Computed values

| Crystal | Space group | Case | Theory | Remark | Surface energy σ [J/m²] |
|---|---|---|---|---|---|
| Ag2CuFeO4 | P2/m | (110)-oriented surface | r²SCAN+U | - | 1.1 |
| Y3Au4Al7 | C2/m | (20-3)-oriented surface | DFT-r2SCAN | - | 1.4 |
| ZrReSi | P-62m | (20-21) surface | DFT-r2SCAN | - | 2.7 |
| beta′-molybdic oxide | - | (001)-oriented surface | DFT-r2SCAN | - | 0.3 |
| RbKCO3 | C2/c | (10-1)-oriented surface | DFT-r2SCAN | - | 0.4 |
| Ca2GaSnN | P21/m | (011) surface | DFT-r2SCAN | - | 0.7 |
| CdInAsS | Pmn21 | (122)-oriented surface | DFT-r2SCAN | - | 0.5 |
| barium indium tantalate (Ba2InTaO6) | Fm-3m | (100)-oriented surface | DFT-r2SCAN | - | 1.2 |
| SrCuBi | P63/mmc | (0001)-oriented surface | DFT-r2SCAN | - | 0.8 |
| calcium scandium oxide (CaSc2O4) | Fd-3m | (100)-oriented surface | DFT-r2SCAN | - | 1.0 |
| ThNi2Sn2 | P4/nmm | (113) surface, no spin | DFT-r2SCAN | - | 1.3 |
| CdSnO3 | Pnma | (010) surface | DFT-r2SCAN | - | 1.3 |
| YGeTe3 | C2/m | (401) surface | r²SCAN+rVV10 | perhaps lowered by a distortion | 0.2 |
| Pb15MgTe16 | Im-3m | (310)-oriented surface | DFT-r2SCAN | - | 0.2 |
| NaRh4As12 | Im-3 | (301)-oriented surface | DFT-PBEsol | - | 1.1 |
| Zn2Ge2SbAs3 | C2 | (101) surface | r²SCAN+rVV10 | - | 0.8 |